Calculated properties

Calculations on Cs2GeBr6 (Fm-3m) with GW (G0W0@r2SCAN) yield a calculated bandgap energy of 3.4 eV.